Calculated properties

Q: What does DFT-LDA give for dimercury difluoride [Fm-3m, no. 225]?
A: The DOS within ~0.2 eV of EF is 0.430 states/eV per atom and the average Fermi velocity is 5.871 10⁵ m/s.

Q: What does rev-vdW-DF2+U give for the titanium bismuth scandium oxide TiBi2ScO6 [R3, no. 146] (on the lattice of TiBi2FeO6) (remark: doubtful: a missing or small moment may come from starting with too little spin, or none)?
A: The DOS within ~0.2 eV of EF is 0.308 states/eV per atom.

Q: What does TM give for D022 VPt3 (-3% uniaxial strain along [001], other dimensions held)?
A: The DOS within ~0.2 eV of EF is 0.905 states/eV per atom, the average Fermi velocity is 3.108 10⁵ m/s, the spin polarization P close to the Fermi level is 32.92 % and the maximum spin magnetic moment on a single atom is 0.563 μB.
When unstrained VPt3 (phase not stated) is measured, the ordered moment is 1 μB (for V, 1.7 K, atomically ordered).

Q: What does MS0 give for ScTi2AlO6 [R3] (on the lattice of ScTi2VO6)?
A: The DOS within ~0.2 eV of EF is 0.481 states/eV per atom, the spin polarization P close to the Fermi level is 100 % and the maximum spin magnetic moment on a single atom is 0.890 μB.

Task: estimate the r²SCAN result for VPd6In intermetallic [P4/mmm, no. 123] (at 2.5 GPa).
Answer: DOS within ~0.2 eV of EF 0.608 states/eV per atom, spin polarization P close to the Fermi level 38.77 % and maximum spin magnetic moment on a single atom 1.472 μB

Q: What does DFT-LDA give for CuCoCl3I [P1, no. 1]?
A: The DOS within ~0.2 eV of EF is 0.855 states/eV per atom, the spin polarization P close to the Fermi level is -59.59 % and the maximum spin magnetic moment on a single atom is 2.417 μB.

Q: What does HSE give for A15 V3Ge [Pm-3n, no. 223] (+0.5% uniaxial strain along [110]) (remark: doubtful: the cells may differ in a second way, such as a distortion that only some of them made, so their differences needn't come from the stated change)?
A: The DOS within ~0.2 eV of EF is 0.813 states/eV per atom, the elastic strain energy is -1.364 meV/atom and the σ_uniaxial (tensile > 0) is 0.362 GPa.

Task: estimate the TM result for Ir3Cu2 intermetallic [R-3m, no. 166].
Answer: DOS within ~0.2 eV of EF 0.934 states/eV per atom